First-principles data

gas-phase dissociative ionization e⁻ + GeCp(OH) → GeCp + OH⁺ + 2 e⁻ | r²SCAN-D4//ωB97X-D3(BJ) (remark: not checked against measurements) | thermochemical threshold Eth(0 K) 17.24 eV
the gas-phase ion-pair formation e⁻ + MgCp(SH) → Mg(SH)⁺ + Cp⁻ + e⁻ | ωB97M-V//ωB97X-D3(BJ) (remark: not checked against measurements) | thermochemical threshold Eth(0 K) 9.02 eV
beta-Si3N4 (P63/m), Rh on Si's site, net spin 0 μB at charge -3 and 1 μB at charge -4 | r²SCAN (remark: one charge is never the lowest (negative U); the spin is unsure; an unsure charge correction; such energies were too low in their lab check) | vertical emission energy for radiative capture of an electron by the defect in charge state -3 0.13 eV | optical ionization energy (vertical) for electron detrapping from charge -4 2.12 eV | classical (Franck-Condon) emission energy for radiative hole capture at charge -4 2.87 eV | vertical absorption energy for exciting a valence band electron to the defect at charge -3 4.86 eV
zinc-blende SiGe, vacancy–B defect pair (V_Si–B_Ge), an ordered alloy, charge -1, spin 1, about C3v symmetry, nucleus: Si with 4 Ge at 2.40 to 2.41 Å, 6.2 Å from the atom with the most spin, mean of 6 alike | DD-PBE0 on HSE06 geometries (remark: the ground state is unsure; the isotropic part lacks core polarization) | ²⁹Si isotropic hyperfine coupling constant -5.21 MHz | ²⁹Si anisotropic HFCC A_aniso (A∥ = A_iso + 2A_aniso) -1.19 MHz
F interstitial in an Ru(0001)-electroded amorphous HfO2 stack, 2.7 Å inside the electrode from interface 1, 10.5×10¹³ per cm² | LAK (remark: one site in one model; only its sign was checked against measurements) | electron barrier shift (positive for an increase in effective work function) 0.04 eV
Mg3Pd (P6_3cm, no. 185), r2SCAN structure | LAK + Boltzmann transport with a constant mean free path (remark: not checked against measurements) | three-axis average of the transverse orbital MR at a field-mean free path product of 100 T nm 11 % | three-axis average of the transverse orbital MR at a field-mean free path product of 1000 T nm 160 % | orbital contribution to the longitudinal magnetoresistance at Bλ = 100 T nm, averaged over x, y and z 5.3 % | orbital contribution to the longitudinal magnetoresistance at Bλ = 1000 T nm, averaged over x, y and z 50 %
gaseous SiMe3(Me-amd)⁺, doublet, cation of: (N,N'-dimethylacetamidinato)trimethylsilane | ωB97X-D3(BJ) | charge on the Si atom from Hirshfeld population analysis (HPA) 0.45 e | net Hirshfeld charge of each methyl (CH3) ligand -0.03 e | Hirshfeld charge on the N,N'-dimethylacetamidinato ligand 0.63 e | Hirshfeld Nα − Nβ for the Si atom 0.02 | unpaired spin population on each methyl ligand from Hirshfeld analysis 0.01 | Hirshfeld spin population on the N,N'-dimethylacetamidinato ligand 0.97
H2PO4⁻-assisted hydrolysis of the Si–O bond in Si(OH)2F-OSiH3 (SiO2 cluster model) in aqueous solution, 3 further explicit waters, etchant at 1 mol/L, associative path | PBE0-D3(BJ)/SMD//B3LYP-D4 (remark: this method missed its lab check) | activation free energy at 25 °C (largest rise from the reactants or any earlier minimum) 57.1 kJ mol⁻¹ | lg(k/s⁻¹) per bond from Eyring theory at 25 °C and c(etchant) = 1 mol/L 2.8